Computed values

V4Mo5 in I4/mmm / DFT (PBEsol) (remark: without LO-TO splitting) / top optical phonon 303 cm⁻¹
Y3GeTe2 in P-3m1 / DFT (PBEsol) (remark: without LO-TO splitting) / top optical phonon 198 cm⁻¹
rhombohedral Eu3B2O6 in R-3c / DFT (PBEsol) / largest spin moment on one atom 6.719 μB
Ge4Si3 in I-4m2, neutral Ge vacancy (site 5 of 5), 70-atom cell, Si-rich / DFT-LDA (remark: doubtful: it includes the strain energy of another functional's geometry) / defect formation energy 2.77 eV